{"compound": "ordered GeTe0.5S0.5", "system": "two-dimensional structure", "method": "PBEsol", "ionisation energy [eV]": 4.39}
{"compound": "(11-20) rhombohedral Ge2Si3C3Sn2 surface", "space_group": "No. 160", "system": "3.6-Å-thick slab", "method": "PBE", "ionisation energy [eV]": 4.79}
{"compound": "(010) monoclinic SiGe2N4 surface", "space_group": "No. 11", "system": "4.5-Å-thick slab", "method": "HSE06@PBE", "ionisation energy [eV]": 6.82}
{"compound": "(001) theta-aluminum(III) oxide surface", "system": "16.3-Å-thick slab", "method": "PBEsol", "ionisation energy [eV]": 6.68}
{"compound": "Ge2NI", "space_group": "Pmn21", "system": "sheet, 2 layers", "method": "HSE06@PBE", "ionisation energy [eV]": 5.38}
{"compound": "(010) monoclinic SnSi2CGe2 surface", "space_group": "No. 8", "system": "7.4-Å-thick slab", "method": "r²SCAN", "ionisation energy [eV]": 4.78}
{"compound": "Cd2SeTe", "space_group": "P3m1", "system": "(11-20) surface, 4.5 Å film", "method": "HSE06@PBE", "ionisation energy [eV]": 6.24}
{"compound": "InBP2", "space_group": "R3m", "system": "(11-20) surface, 7.4 Å film", "method": "rSCAN", "ionisation energy [eV]": 5.22}